## RhCuRu4Ti6 (space group #139)
r2SCAN meta-GGA results
density ρ: 8.188 g/cc
mean nearest-neighbour distance: 2.651 Å
lattice constant a: 4.359 Å
unit cell dimension c: 18.32 Å
mean Cu–neighbor distance (8 nearest neighbors): 2.667 Å
mean Rh–neighbor distance (8 nearest neighbors): 2.667 Å

## Ca2SrBaSb2O (space group #44)
HSE06 hybrid DFT results
density ρ: 4.479 g/cc
mean nearest-neighbour distance: 2.799 Å
lattice constant a: 4.841 Å
unit-cell edge length b: 4.913 Å
unit cell dimension c: 17.61 Å
avg. NN distance (Sr): 2.484 Å

## Sn6Ni3CoY (space group #8)
r2SCAN meta-GGA results
density ρ: 8.133 g/cc
mean nearest-neighbour distance: 2.568 Å
lattice constant a: 9.359 Å
unit-cell edge length b: 9.479 Å
unit cell dimension c: 6.674 Å
lattice parameter β (conventional cell): 134.4 degrees

## Au3W (space group #225)
r2SCAN meta-GGA results
density ρ: 18.96 g/cc
mean nearest-neighbour distance: 2.804 Å
lattice constant a: 6.475 Å
mean W–neighbor distance (8 nearest neighbors): 2.804 Å
mean Au–neighbor distance (8 nearest neighbors): 2.804 Å

## VNbB2 (space group #6)
r2SCAN meta-GGA results
density ρ: 6.689 g/cc
mean nearest-neighbour distance: 2.072 Å
mean Nb–neighbor distance (7 nearest neighbors): 2.374 Å
mean V–neighbor distance (7 nearest neighbors): 2.339 Å

## Fe2EuSi2 (space group #139)
DFT (PBEsol) results
remark: doubtful
density ρ: 7.057 g/cc
mean nearest-neighbour distance: 2.420 Å
mean Eu–neighbor distance (16 nearest neighbors): 3.105 Å

## PuLa2B6C3 (space group #166)
DFT (PBEsol) results
remark: not the ground state
density ρ: 7.089 g/cc
mean nearest-neighbour distance: 1.763 Å
lattice constant a: 6.629 Å
unit cell dimension c: 11.50 Å
mean Pu–neighbor distance (6 nearest neighbors): 2.708 Å
mean La–neighbor distance (6 nearest neighbors): 2.686 Å

## Si4AsN3O2 (space group #1)
HSE06 hybrid DFT results
density ρ: 3.228 g/cc
mean nearest-neighbour distance: 1.728 Å
lattice constant a: 5.164 Å
unit-cell edge length b: 5.175 Å
unit cell dimension c: 5.610 Å
mean N–neighbor distance (3 nearest neighbors): 1.760 Å

## MgBeSi2As3P (space group P1)
r2SCAN meta-GGA results
density ρ: 3.493 g/cc
mean nearest-neighbour distance: 2.303 Å
lattice constant a: 5.510 Å
unit-cell edge length b: 5.538 Å
unit cell dimension c: 6.627 Å
mean As–neighbor distance (4 nearest neighbors): 2.396 Å

## La8As2PNS3 (space group #12)
r2SCAN meta-GGA results
density ρ: 5.544 g/cc
mean nearest-neighbour distance: 2.844 Å
lattice constant a: 14.52 Å
unit-cell edge length b: 8.448 Å
unit cell dimension c: 8.362 Å
lattice parameter β (conventional cell): 125.0 degrees

## K4InBrCl4 (space group Cm)
HSE06 hybrid DFT results
density ρ: 2.456 g/cc
mean nearest-neighbour distance: 3.166 Å
lattice constant a: 14.39 Å
unit-cell edge length b: 6.438 Å
unit cell dimension c: 10.17 Å
lattice parameter β (conventional cell): 135.0 degrees

## Zr2TiHf5O2 (space group #139)
r2SCAN meta-GGA results
density ρ: 10.81 g/cc
mean nearest-neighbour distance: 2.397 Å
lattice constant a: 6.355 Å
unit cell dimension c: 8.780 Å
mean Hf–neighbor distance (2 nearest neighbors): 2.245 Å
mean Ti–neighbor distance (2 nearest neighbors): 2.154 Å

## Ir2Mn3Se8 (space group #12)
r2SCAN meta-GGA results
remark: not the ground state
density ρ: 6.845 g/cc
mean nearest-neighbour distance: 2.511 Å
lattice constant a: 12.64 Å
unit-cell edge length b: 7.351 Å
unit cell dimension c: 6.533 Å
lattice parameter β (conventional cell): 109.2 degrees

## Ta3TeSe5 (space group #8)
r2SCAN+D3(BJ) results
density ρ: 8.604 g/cc
mean nearest-neighbour distance: 2.566 Å
lattice constant a: 14.02 Å
unit-cell edge length b: 3.490 Å
unit cell dimension c: 8.967 Å
lattice parameter β (conventional cell): 110.5 degrees

## NbZrCo4Ge4 (space group #65)
r2SCAN meta-GGA results
density ρ: 8.413 g/cc
mean nearest-neighbour distance: 2.400 Å
lattice constant a: 5.284 Å
unit-cell edge length b: 10.04 Å
unit cell dimension c: 5.286 Å
mean Zr–neighbor distance (16 nearest neighbors): 3.021 Å

## GaAlNi10As2 (space group #139)
r2SCAN meta-GGA results
density ρ: 8.325 g/cc
mean nearest-neighbour distance: 2.371 Å
lattice constant a: 5.123 Å
unit cell dimension c: 12.67 Å
mean Ga–neighbor distance (12 nearest neighbors): 2.520 Å
mean Al–neighbor distance (12 nearest neighbors): 2.515 Å